First-principles data

monoclinic GaInO₃ in C2/m, no. 12, F_O (site 3 of 3), 8.33% F substitution | mBJ | calculated maximum bandgap in the neighbourhood of the Fermi energy: 3.291 eV | calculated HOMO-LUMO energy gap ΔEHL: 0.000 eV; vs measured: undoped GaInO3 (β-Ga2O3 type, C2/m): band gap = 3.3 eV (approximate)
BaK₂Si₄ in Ima2, no. 46, neutral V_K (10-fold site), supercell of 28 atoms | GGA-PBE | calculated maximum bandgap in the neighbourhood of the Fermi energy: 1.233 eV | calculated HOMO-LUMO energy gap ΔEHL: 0.000 eV
ordered Sn₀.₅Ge₀.₅Se₀.₅Te₀.₅ in Pm, no. 6, neutral V_Se (next to 3 Ge), supercell of 32 atoms | HSE06@PBE | calculated maximum bandgap in the neighbourhood of the Fermi energy: 0.681 eV | calculated HOMO-LUMO energy gap ΔEHL: 0.681 eV
GeSi₅ in P3̄m1, no. 164, Sb_Ge, 1/6 substitution | GGA-PBE | calculated maximum bandgap in the neighbourhood of the Fermi energy: 0.532 eV | calculated HOMO-LUMO energy gap ΔEHL: 0.000 eV